We ran r²SCAN ΔSCF on r²SCAN+rVV10 geometries on a surface Ru atom (bonded to H and 9 Ru, and to C of the adsorbate; level with the adsorbate-free surface's top heavy atom) beside intact adsorbed W(NtBu)2(NMe2)2 on clean (0001) surface of ruthenium (at a coverage of 0.63/nm²) (remark: its lab check passed, but had no case like this; partly dissociated, with a bond stretched by over 18%; at best metastable, as a reacted form is lower) and found that its binding energy of the Ru 3d5/2 photoemission line (zero at the Fermi level, calibrated using one measured line) is 279.71 eV, its Ru 3d5/2 CLS relative to the substrate component is -0.29 eV, its initial-state part of BE(Ru 3d5/2) − BE(substrate Ru 3d5/2) is -0.25 eV and its relaxation contribution to the Ru 3d5/2 chemical shift with respect to the substrate peak is -0.04 eV.